Simulation summary

Crystal & Symmetry & Method & ΔH$_{mix}$ relative to SiGe (Imm2) and SiC (Imm2) [meV atom⁻¹] \\
\hline
Si$_3$GeC$_2$ & C2, no. 5 & PET-OMat-S (machine-learned potential) & 74.24 \\